tetragonal Ca₂GeSiN₄ [I4̄]
functional: PBEsol
average volume per atom: 12 Å³/atom